| Formula | Space group | Method | Calculated bandgap [eV] |
|---|---|---|---|
| zinc hydroxide (Zn(OH)2) | P212121 | r²SCAN | 3.5 |
| Sr3Ga2O5I2 | I4/mmm | HSE06 | 2.4 |
| Li2PbZnO4 | I-42m | HSE06 | 2.2 |
| scandium aluminate (ScAlO3) | R3m | r²SCAN | 4.6 |